Simulation summary

crystal	system	functional	result
oxidative addition (OA) of gaseous HI to gaseous Ir(acac)(CO)$_2$ giving gaseous IrH(acac)I(CO)$_2$	acac: acetylacetonate	ωB97X-D3(BJ)	first reactant's Hirshfeld charge on iridium 0.09 e; r(I-H) for the reacting bond of reactant 2 1.61 Å; I-H Mayer BO (reacting bond, reactant 2) 0.99; Hirshfeld charge on I in the second reactant -0.06 e
gas-phase oxidative addition Ir(EtCp) + H2 → IrH2(EtCp)	-	ωB97X-D3(BJ)	first reactant's Hirshfeld charge on iridium 0.04 e; reacting H–H bond distance in reactant 2 0.76 Å; second-reactant H–H Mayer bond order for the bond that reacts 1.00
gas-phase oxidative addition IrCp(CO) + CH3OH → IrH(CH3O)Cp(CO)	-	ωB97X-D3(BJ)	first reactant's Hirshfeld charge on iridium 0.03 e; r(O-H) for the reacting bond of reactant 2 0.96 Å; O-H Mayer BO (reacting bond, reactant 2) 0.98; Hirshfeld charge on O in the second reactant -0.26 e
gas-phase oxidative addition of H$_2$O to IrCl(CO)$_2$ to form IrH(OH)Cl(CO)$_2$	-	ωB97X-D3(BJ)	first reactant's Hirshfeld charge on iridium 0.11 e; r(O-H) for the reacting bond of reactant 2 0.96 Å; O-H Mayer BO (reacting bond, reactant 2) 1.00; Hirshfeld charge on O in the second reactant -0.33 e
gas-phase oxidative addition IrCp(CO) + NH3 → IrH(NH2)Cp(CO)	-	ωB97X-D3(BJ)	first reactant's Hirshfeld charge on iridium 0.03 e; r(N-H) for the reacting bond of reactant 2 1.01 Å; N-H Mayer BO (reacting bond, reactant 2) 1.00; Hirshfeld charge on N in the second reactant -0.33 e
formation of [IrH(CH$_3$O)(acac)(CO)] by gas-phase oxidative addition of CH$_3$OH to [Ir(acac)(CO)]	acac: acetylacetonate	ωB97X-D3(BJ)	first reactant's Hirshfeld charge on iridium 0.11 e; r(O-H) for the reacting bond of reactant 2 0.96 Å; O-H Mayer BO (reacting bond, reactant 2) 0.98; Hirshfeld charge on O in the second reactant -0.26 e